## aluminum monoxycarbide (P-6m2, hexagonal)
DFT-LDA results
volume per atom: 10 A^3/atom

## In2GaTl2Sb5 (Imm2, orthorhombic)
MACE-MPA-0 (machine-learned potential) results
bulk elastic modulus: 41 GPa

## stishovite (silica), under 8 GPa
r2SCAN meta-GGA results
orientationally averaged effective hole mass (harmonic average): 1.221 m0

## Nb4BPSe2 (P-3m1)
SevenNet-l3i5 (machine-learned potential) results
remark: doubtful: it relaxed to a cell whose proportions differ from the given one's by over 8%
ΔHf: -0.7 eV per atom

## ScBi2FeO6 (R3, rhombohedral), ε_biax = +0.5% in the (0001) plane
DFT (PBEsol) results
perpendicular strain ε⊥ along the (0001) normal: -0.436 %

## Ag4Rh2HgSi (R3m, rhombohedral), cell parameters taken from Li4Rh2HgSi
DFT (PBEsol) results
DOS within ~0.2 eV of EF: 0.428 states/eV per atom

## CsCuCl3 (P63/mmc)
DFT-LDA results
DOS within ~0.2 eV of EF: 1.097 states/eV per atom
maximum local spin moment: 0.000 Bohr magnetons
experiment: CsCuCl3 (hexagonal, P6122): ordered moment 0.58 μB (for Cu, 4.2 K)

## GeS, sheet, +0.75% biaxial strain in its plane
HSE06@PBE results
calculated energy band gap: 2.5 eV